optB88-vdW//rev-vdW-DF2 predicts that the reaction Ir(MeCp)(chd)* → Ir(chd)* + (MeCp)* on Ir(100) (chd: 1,3-cyclohexadiene) (remark: the same calculation in rev-vdW-DF2 missed its lab check; an adsorbate's ring lies on the surface, and has nearly left its metal) has an activation barrier from the adsorbed reactant of 0.59 eV.

PBEsol on HSE06 geometries gives S on O's site next to Zr on Hf's site in monoclinic HfO2 (P21/c) (charge -1, spin 1/2, on the O site with 3 Hf at a mean 2.08 Å, about C1 symmetry, nucleus: Zr with 6 O at 2.18 to 2.28 Å and 1 S at 2.40 Å, part of the defect and with the most spin) (remark: hardly checked against measurements for such a metal; the orbital term is left out, and may be large; the isotropic part lacks core polarization) an axial ⁹¹Zr hyperfine coupling b (A∥ = a + 2b) of 10.6 MHz.

ωB97M-V/SMD//B3LYP-D4 predicts that the aqueous cleavage of the Si-H bond of SiH-H on an edge of a ten-atom cage cut from silicon and capped with H, as on a (100) face (a cluster model of silicon) by water (helped by NH3) (3 further explicit waters, etchant at 1 mol/L, associative path) (remark: this method missed its lab check) has a Gibbs energy of the reactant complex relative to the separated reactants (25 °C) of 27.0 kJ/mol, a Gibbs energy of the first transition state relative to the separated reactants (Si-O forms and H transfer, 25 °C) of 79.3 kJ/mol, a Gibbs energy of the intermediate relative to the separated reactants (adduct, 25 °C) of 55.8 kJ/mol, a Gibbs energy of the second transition state relative to the separated reactants (Si-H breaks and H transfer, 25 °C) of 95.7 kJ/mol and a Gibbs energy of the product complex relative to the separated reactants (25 °C) of -25.4 kJ/mol.

r2SCAN+rVV10 predicts that a shorted capacitor of wurtzite AlN (0001) between RuAl(110) electrodes (8 cation planes thick, CsCl-type RuAl strained to fit the film, abrupt single-domain model, polarized from bottom to top, with one N vacancy in the outermost layer at the bottom interface, one per 83 Å², neutral cell, planes counted from the interface that the polarization points away from) (remark: not checked against measurements; the electrode is strained by up to 6.2%; an electrode reconstructed) has a density of states at the Fermi level in cation plane 1 of 0.0083 per eV per cation, a density of states at the Fermi level in cation plane 2 of 0.00055 per eV per cation, a density of states at the Fermi level in cation plane 3 of 6.1e-05 per eV per cation, a density of states at the Fermi level in cation plane 4 of 1.3e-05 per eV per cation, a density of states at the Fermi level in cation plane 5 of 6.1e-05 per eV per cation and a density of states at the Fermi level in cation plane 6 of 0.00052 per eV per cation.

optB88-vdW//rev-vdW-DF2 gives decomposition of AlH(CH3)2* to Al(CH3)2* + H* on Al/Ni-terminated NiAl(110) preloaded with 3.7 (Cp)/nm² (supercell area of 1.64 nm²) (remark: the same calculation in rev-vdW-DF2 missed its lab check on clean surfaces' barriers; the layer rearranges into a higher form than its reference, and a lower one may exist) an activation barrier from the adsorbed reactant of 0.32 eV.

RPBE at r2SCAN's lattice predicts that the (Si_Y + Zr_Y) complex in cubic Y2O3 (charge -1, C1 symmetry, local vibrational mode: the 2nd highest of 2 found about its light atoms, mainly a stretch of O-Si) (remark: its lab check passed, but had no case like this) has a harmonic wavenumber of 680 cm-1.

transition-state theory on HSE06-D3(BJ)//r2SCAN+rVV10 predicts that the reaction (O)2ZrCl2* + H2O → (O)2ZrCl(OH)* + HCl (co-reactant's ligand exchange; following O-H* + ZrCl4 → O-ZrCl3* + HCl and then O-H* + O-ZrCl3* → (O)2ZrCl2* + HCl; the grafted Zr is bonded to two O and one OH of the surface) on a-SiO2 surface with an areal OH density of 4.1 × 10¹⁴ cm⁻² (cell area 1.45 nm²) (remark: r2SCAN+rVV10 missed its lab check on barriers; one patch of a glass that a learned potential made; the products lie above the transition state) has a log10 of the rate of crossing the barrier in s⁻¹ (from the gas at 1 Torr, per free site, 300 °C) of 2.9, a log10 of the rate of crossing the barrier in s⁻¹ (from the gas at 1 Torr, per free site, 400 °C) of 2.7, a log10 of the rate constant of crossing the barrier in s⁻¹ (from the adsorbed state, 100 °C) of 0.7, a log10 of the rate constant of crossing the barrier in s⁻¹ (from the adsorbed state, 200 °C) of 3.0, a log10 of the rate constant of crossing the barrier in s⁻¹ (from the adsorbed state, 300 °C) of 4.5 and a log10 of the rate constant of crossing the barrier in s⁻¹ (from the adsorbed state, 400 °C) of 5.6.

TASK gives Si_Hf defect near the interface between amorphous HfO2 and the amorphous InGaZn4O7 beneath it (interface 1, depth 5.4 Å into a-HfO2, 7 oxygen neighbors) (remark: one site in one model; shallow levels aren't counted) a stable charge across the gap of amorphous InGaZn4O7 of 0.00 e.

r2SCAN+rVV10 predicts that Li-Ta co-doped wurtzite GaN with 16.7% Li and 16.7% Ta on the cation sites (stress-free, Ga32Li8Ta8N48 SQS supercell, one configuration, monodomain) (remark: not checked against measurements; functionals disagree widely) has a piezoelectric constant e33 of 1.13 C/m².

DFT-r2SCAN gives one additional He atom incorporated in an amorphous MoN matrix (in one cell, at the most stable site, with nearby atoms N 2.21, N 2.28, N 2.30, N 2.36, N 2.41, N 2.46, Mo 2.60, Mo 2.65, Mo 2.74, Mo 2.79, Mo 2.82, Mo 2.85, Mo 3.04 Å away) (remark: a learned potential made the glass) a Bader charge of He of -0.06 e, a rough partial volume of He of 2.2 Å³ and a largest displacement of a host atom (one of N) of 0.20 Å.

rev-vdW-DF2 gives the dissociation of adsorbed Hf(NH2)Br4 into adsorbed Hf(NH2)Br3 and Br on the Hf/N-terminated HfN(100) surface a Hf-Br distance in the transition state (breaking bond) of 3.43 Å, a magnitude of the transition state's imaginary frequency (rigid slab) of 29 cm-1, a net Bader charge on the adsorbate in the transition state of -1.26 e and a zero-point correction to the forward barrier of -0.01 eV.

r2SCAN+rVV10 gives Y-W co-doped m-ZrO2 (P21/c), 6.25 cat% Y and 3.12 cat% W (σ = 0, single SQS configuration, Zr29Y2WO64) (remark: not checked against measurements) a shortest edge of the pseudocubic cell of 5.137 Å, a middle edge of the pseudocubic cell of 5.242 Å and a longest edge of the pseudocubic cell of 5.294 Å.